DFT results

Within r2SCAN50, MgNiSn$_{2}$O$_{6}$ [R3] (magnetic ordering: ferromagnetic) is found to have a volume per atom of 11 Å3/atom.
Nb4GaC3 [P63/mmc] was studied in OFR2, where its D(E) averaged from about 0.4 eV below to about 0.4 eV above E$_{F}$ equals 0.318 states/eV per atom.